r2SCAN meta-GGA gives the neutral v_{B} defect in Zn₄B₆O₁₂Se [I-43m, cubic] (B-rich limit) a formation enthalpy of 11.11 eV.
r2SCAN+rVV10 predicts that Hg₃SiSe₂F₆ [P-3m1, trigonal] has a principal component of the electric field gradient at the mercury site of -63.5 ×10²¹ V/m², a Hg-site field-gradient asymmetry parameter of 0.30, a magnitude of the Hg quadrupole coupling constant of 595 MHz, a highest NQR transition frequency for Hg of 302 MHz and a principal component of the electric field gradient at the silicon site of 0.20 ×10²¹ V/m².